BaSr2V2O8 (space group R3m) by HSE06 -> formation energy per atom -2.95 eV atom⁻¹
AlB3P2As2 (space group #156) by PBEsol -> formation energy per atom -0.08 eV atom⁻¹
CaO4Br2 (space group #68) by PBEsol+D3(BJ) (remark: doubtful: it relaxed to a cell whose proportions differ from the given one's by over 8%) -> formation energy per atom -1.17 eV atom⁻¹
Pb3ZnSe4 (space group Amm2) by WC -> formation energy per atom -0.51 eV atom⁻¹
BaSr3S4 (space group P4/mmm) by WC (remark: doubtful: it includes the strain energy of another functional's geometry) -> formation energy per atom -2.32 eV atom⁻¹
NaSnCl3 (space group #36) by r²SCAN+rVV10 -> formation energy per atom -1.51 eV atom⁻¹
Hf3VC2Si2 (space group #156) by r2SCAN -> formation energy per atom -0.75 eV atom⁻¹
VIrPd (space group #194) by mBEEF -> formation energy per atom -0.25 eV atom⁻¹
ReIr3 (space group #194) by HSE06 -> formation energy per atom -0.16 eV atom⁻¹
Mg4Zn3Ga (space group #123) by HSE06 -> formation energy per atom -0.06 eV atom⁻¹
MgNiGa (space group #107) by HSE06 -> formation energy per atom -0.31 eV atom⁻¹
Ag4Cu2Ga (space group I4/mmm) by PBEsol -> formation energy per atom 0.11 eV atom⁻¹
MgZrO3 (space group #161) by SCAN (remark: doubtful: it includes the strain energy of another functional's geometry) -> formation energy per atom -3.49 eV atom⁻¹
InAl4AsPSb3 (space group #8) by HSE06 -> formation energy per atom -0.37 eV atom⁻¹
SrGe2Br3Cl3 (space group Cm) by LDA (remark: doubtful: it includes the strain energy of another functional's geometry) -> formation energy per atom -1.43 eV atom⁻¹
In3AlSb4 (space group #25) by MACE-MPA-0 (machine-learned potential) -> formation energy per atom -0.13 eV atom⁻¹